Computed values

| Compound | Space group | System | Theory | Result |
|---|---|---|---|---|
| Sc2Mg3 | R-3m, rhombohedral | - | r2SCAN | plasma frequency 3.39 eV; rms Fermi velocity 4.04 ×10⁵ m/s; resistivity times mean free path 18.7 ×10⁻¹⁶ Ω m²; lowest plasma frequency 3.32 eV; highest plasma frequency 3.52 eV; resistivity times mean free path along best axis 18.3 ×10⁻¹⁶ Ω m² |
| Y3ZrIr4 | P4/mmm, tetragonal | - | r2SCAN | reflectance (450 nm) 36 %; reflectance (550 nm) 45 %; reflectance (633 nm) 59 %; reflectance (650 nm) 60 % |
| CuScSe2 | P21/c | - | r2SCAN shifted to the HSE06 gap | calculated onset above band gap 0.59 eV; onset of direct absorption at 10 per μm 2.28 eV; direct absorption at 589 nm 0.69 per μm; efficiency of an ideal solar cell 0.5 μm thick by direct absorption 16.8 % |
| Fr2AuCl4 | P4/mmm, tetragonal | - | r2SCAN+rVV10 | energy above hull 83 meV/atom; density 4.78 g/cm³; formation energy with spin-orbit coupling -1.492 eV/atom |
| Sc2TeS | P63/mmc, hexagonal | - | r2SCAN | states at the Fermi level per eV per atom of its element (Sc 3d) 0.56; states at the Fermi level per eV per atom of its element (Te 5s) 0.003; states at the Fermi level per eV per atom of its element (Te 5p) 0.025; states at the Fermi level per eV per atom of its element (S 3p) 0.014 |
| Pd4Cu5Si | P-1, triclinic | - | r2SCAN | calculated band gap 0.0 eV |
| CaY2MgO | P4/mmm | - | r2SCAN | plasma frequency 2.05 eV; rms Fermi velocity 2.13 ×10⁵ m/s; resistivity times mean free path 27.2 ×10⁻¹⁶ Ω m²; lowest plasma frequency 1.15 eV; highest plasma frequency 2.37 eV; resistivity times mean free path along best axis 20.5 ×10⁻¹⁶ Ω m² |
| HfZr5 | P6/mmm | - | r2SCAN | wavelength (dip in reflectance) 630 nm; reflectance (dip in reflectance) 55 % |
| LaNi2Sn | Pnma, orthorhombic | - | r2SCAN | interband ε2 (0.5 eV) 38; interband ε2 (0.75 eV) 38; interband ε2 (1 eV) 36; interband ε2 (1.25 eV) 35; interband ε2 (1.5 eV) 28; interband ε2 (2 eV) 22 |
| K2Sn2S3 | I213, cubic | - | r2SCAN+rVV10 | distance to the next valence band 1.32 eV |
| CsCdBi | P4/nmm, tetragonal | - | r2SCAN+rVV10 | states at the Fermi level per eV per atom of its element (Cd 4d) 0.006; states at the Fermi level per eV per atom of its element (Bi 6s) 0.00; states at the Fermi level per eV per atom of its element (Bi 6p) 0.25 |
| LaAl3AmO7 | P21, monoclinic | - | r2SCAN | sizes of spin moments (with spin-orbit coupling, Am) 6.04 μB; net spin moment (with spin-orbit coupling) 6.84 μB per formula unit |
| SrLaMnSnO6 | P1, triclinic | recoil-free γ-ray resonance absorption by tin-119 | r2SCAN | mean isomer shift against CaSnO3 or SnO2 0.19 mm/s |
| HfNi9Al2 | P4/mmm, tetragonal | - | r2SCAN + SOC | orbital moments (spins along c, Hf) -0.002 μB; orbital moments (spins along a, Hf) -0.002 μB |
| BaAl2Te4 | Cccm, orthorhombic | - | r2SCAN+rVV10 | electron effective mass 0.34 m_e |
| Cr2VS4 | Cm, monoclinic | - | r2SCAN | electron mass (at 21° from [101]) 0.91 m_e; electron mass (along b) 1.6 m_e; electron mass (at 21° from [10−1]) 2.0 m_e |
| Sr2CaAlO | P4/mmm, tetragonal | - | r2SCAN+rVV10 | formation energy -1.3 eV/atom |
| TbBe13 | Fm-3c, cubic | - | r2SCAN | mean Bader charge (Tb) 1.47 e; mean Bader charge (Be) -0.11 e |
| ZrNb3C4 | R-3m, rhombohedral | - | r2SCAN | states at the Fermi level per eV per atom of its element (Zr 4d) 0.24; states at the Fermi level per eV per atom of its element (Nb 4d) 0.55; states at the Fermi level per eV per atom of its element (C 2p) 0.17 |
| KAgMnI4 | I-4, tetragonal | - | r2SCAN+U+rVV10 | quadrupole coupling size (I) 300 MHz; highest NQR line (I) 81.2 MHz |
| Sc3Zn2Sn | Cmmm, orthorhombic | - | r2SCAN | field gradient Vzz (Zn) -1.27 ×10²¹ V/m²; field gradient's asymmetry (Zn) 0.73; quadrupole coupling size (Zn) 3.75 MHz; highest NQR line (Zn) 1.04 MHz; field gradient Vzz (Sn) 5.90 ×10²¹ V/m²; field gradient's asymmetry (Sn) 0.97 |
| YScTeO6 | P-31c | - | r2SCAN | electrons per atom (filled shells, Te 5p) 1.2; band centre from the valence band top (filled shells, Te 5p) -4.89 eV; electrons per atom (filled shells, O 2p) 5.0; band centre from the valence band top (filled shells, O 2p) -1.91 eV |
| NaCrHfS4 | P2/m, monoclinic | - | r2SCAN | energy above hull 0.0 meV/atom; cohesive energy 4.76 eV/atom; density 4.18 g/cm³; formation energy with spin-orbit coupling -1.513 eV/atom |
| Ag3OF | C2/m, monoclinic | - | r2SCAN | mean Bader basin volume (Ag) 17.4 Å³; mean Bader basin volume (O) 11.0 Å³; mean Bader basin volume (F) 11.3 Å³ |